First-principles data

At the a collision-limit estimate on PBE0-D3(BJ) level, the gas-phase reaction GeMeF3 → GeF3 + Me (remark: not checked against measurements) shows a log10 of an upper bound on the high-pressure rate constant in s⁻¹ (200 °C) of -20.4, a log10 of an upper bound on the high-pressure rate constant in s⁻¹ (300 °C) of -13.6 and a log10 of an upper bound on the high-pressure rate constant in s⁻¹ (400 °C) of -8.9.
According to PBE0-D3(BJ), gaseous NiCl2(CO) (remark: a ground state's spin is unsure) has a Ni-Cl distance (centre to ligand) of 2.106 Å, a Ni-C distance (centre to ligand) of 1.959 Å, an intrinsic atomic orbital charge on the central Ni of 1.14 e and a Bader charge on the central Ni of 1.07 e.